According to r²SCAN, Bi at the Σ19 (116)[1-10] symmetric tilt grain boundary in bcc Mo (substituting for Mo 3.1 Å from the boundary plane, one solute atom per 0.61 nm²) (remark: this method missed its lab check) has a segregation energy from a substitutional site in bulk Mo (negative if bound) of -1.53 eV. At the RPBE//rev-vdW-DF2 level, Al(N(CH3)2)Cl2 adsorbed on Al/Ru-terminated RuAl(110) (remark: the same calculation in rev-vdW-DF2 missed its lab check) shows an adsorption energy (negative if bound) of -1.09 eV and a formation energy (against Al(s), CH4(g), NH3(g), HCl(g) and H2(g)) of -1.07 eV. At the rev-vdW-DF2 level, atomic F on the ferromagnetic Co(0001) surface (2.1 F atoms/nm², most stable site) shows a largest displacement of a host atom of 0.07 Å and a strain energy of the host lattice of 0.08 eV. According to RPBE-D3//r2SCAN+rVV10, hexafluorobutadiene adsorbed on Si(100)-(2×1), with one F on each dimer atom (coverage 0.85 per nm², reacted: split into C4F5 (on Si) and F (on Si), 1 C-F bond opened) (remark: not checked against measurements; other products may be lower) has a reactive adsorption energy from the gas (negative if exothermic) of -2.19 eV. According to transition-state theory on HSE06-D3(BJ)//r2SCAN+rVV10, the reaction S-H* + AlMe3 → S-AlMe2* + CH4 (first ligand exchange) on zinc-blende ZnS(110), with one H2S for each top Zn, a third of them split into SH and H (1.22 nm² cell) (remark: r2SCAN+rVV10 missed its lab check on barriers; the reference surface relaxed to a lower form) has a log10 of the rate constant of crossing the barrier in s⁻¹ (from the adsorbed state, 100 °C) of 8.9, a log10 of the rate constant of crossing the barrier in s⁻¹ (from the adsorbed state, 200 °C) of 9.6, a log10 of the rate constant of crossing the barrier in s⁻¹ (from the adsorbed state, 300 °C) of 10.1 and a log10 of the rate constant of crossing the barrier in s⁻¹ (from the adsorbed state, 400 °C) of 10.5. At the PBEsol level, interfacial Si in the Ir(111)/Si3N4(0001) coincidence interface (beta polymorph of Si3N4) (1.60 nm² of interface per solute atom, surface cell ratio 25:3, relative rotation 30°, residual Si3N4 strain 3.2% / 3.2%) (remark: the same calculation in r2SCAN missed its lab check; an idealized interface, with no sites tried inside the Si3N4; the fracture surfaces are metastable) shows a Rice-Wang change in the work of separation per solute atom (negative if embrittling) (solute on the Ir fracture surface) of 0.54 eV. At the ωB97M-V//ωB97X-D3(BJ) level, the ligand-exchange pathway from SiH2I2 + BCl3 to SiHClI2 + BHCl2 in the gas phase (remark: not checked against measurements) shows an activation enthalpy at 298 K (from separated reactants, singlet path) of 92.6 kJ/mol. According to ωB97M-V/SMD//B3LYP-D4, the second transition state in the aqueous cleavage of the Si-O bond of Si(CH3)2-O in the ring Si(CH3)2O(SiH2O)3 (a cluster model of a low-k organosilicate) by F⁻ (3 further explicit waters, etchant at 1 mol/L, associative path; at this point: Si-O breaks) has a Si-O Wiberg bond order (bond to the leaving group) of 0.19, an intrinsic atomic orbital charge on the central Si of 1.72 e and an intrinsic atomic orbital charge on the leaving O of -1.02 e.